Computed values

Formula & System & Functional & Quadrupole coupling eQVzz/h of ¹¹⁵In [MHz] & Net spin on the atom (in its Voronoi cell) [electrons] \\
\hline
cubic In$_{2}$O$_{3}$ & Mg$_{\mathrm{In}}$-Zr$_{\mathrm{In}}$ complex, charge +1, spin 1/2, on the In site with 6 O at a mean 2.18 Å and the In site with 6 O at a mean 2.19 Å, about C1 symmetry, nucleus: In with 6 O at 2.12 to 2.29 Å, 2.29 Å from the atom with the most spin & r²SCAN on HSE06 geometries & 165 & -0.005 \\